Task: estimate the r2SCAN result for Cu2CdSiS4 [Pmn21].
Answer: electronic band gap at the r2SCAN level without SOC 1.44 eV
Experiment gives Cu2CdSiS4 (Pmn21) a band gap of 2.45 eV (orthorhombic).

Task: estimate the r2SCAN result for Ag(XeF2)2(PF6) [I4/mcm].
Answer: electronic band gap at the r2SCAN level without SOC 1.71 eV